DFT results

Mg5Se2STe2 in Cm
functional: r2SCAN meta-GGA
electron effective mass: 0.23 m_0

CsInS2 in I-4m2
functional: SG4
electron effective mass: 0.24 m_0

MgZnCdS3 in P1, no. 1
functional: HSE06 hybrid DFT
electron effective mass: 0.22 m_0

MgBeSi2P4 in I-4, no. 82
functional: GGA-PBEsol
electron effective mass: 0.42 m_0